DFT results

## GaN, Mn–Mg defect pair (Mn_Ga–Mg_Ga), charge +1, spin 1, about Cs symmetry, nucleus: Ga with 4 N at 1.93 to 2.02 Å, 3.2 Å from the atom with the most spin, mean of 2 alike
HSE06 results
⁶⁹Ga nuclear quadrupole coupling eQV_zz/h: 27.0 MHz
EFG asymmetry parameter η: 0.20
integrated spin magnetization in the atom's Voronoi volume: 0.009 electrons
integrated s spin density inside the atomic PAW sphere: 0.003 electrons
N_p↑ − N_p↓ in the atom's PAW sphere: 0.006 electrons